Computed values

D03 AlCu3 was studied in AM05, where its mean atomic volume equals 12.0 A^3/atom.
rhombohedral Al3InNSb3 (R3m) was studied in DFT-HSE06, where its mean atomic volume equals 24.3 A^3/atom.
Within DFT-PBEsol, monoclinic YIn2ScN4 (C2/m) is found to have a mean atomic volume of 12.6 A^3/atom.
Within DFT-PBEsol, monoclinic SnCdCu2S2Se2 (C2) is found to have a mean atomic volume of 22.3 A^3/atom.
wurtsalt ZrZnN2 was studied in PET-MAD-S 1.6+D3(BJ) (machine-learned potential), where its mean atomic volume equals 12.1 A^3/atom.
Within DFT-PBEsol, Fr2CdH4 (I4/mmm) is found to have a mean atomic volume of 20.2 A^3/atom.
Within GFN1-xTB (tight binding), monoclinic Ga3AlNAs3 (Pm) is found to have a mean atomic volume of 20.2 A^3/atom.
Within MACE-MPA-0 (machine-learned potential), orthorhombic Ni2Ti (Cmcm) is found to have a mean atomic volume of 12.4 A^3/atom.
Within r2SCAN+SOC, orthorhombic AgAuMg2Ba (Fmm2) is found to have a mean atomic volume of 25.7 A^3/atom.
Ga4BNP4 (Cm) was studied in DFT-r2SCAN, where its mean atomic volume equals 16.4 A^3/atom.
Ca2Cu2Ga (C2/m) was studied in DFT-HSE06, where its mean atomic volume equals 21.3 A^3/atom.
Within AM05, orthorhombic MoTa (Cmme) is found to have a mean atomic volume of 16.3 A^3/atom.
Within PET-OMat-S (machine-learned potential), tetragonal CuCo4Lu5 (P4/mmm) is found to have a mean atomic volume of 17.7 A^3/atom.
monoclinic Al4InSb5 (Cm) was studied in MS-B86bl, where its mean atomic volume equals 31.1 A^3/atom.
Within HSEsol, Zr2InC (R3m) is found to have a mean atomic volume of 17.8 A^3/atom.
Within DFT-PBEsol, NaKH2 (R3m) is found to have a mean atomic volume of 17.9 A^3/atom.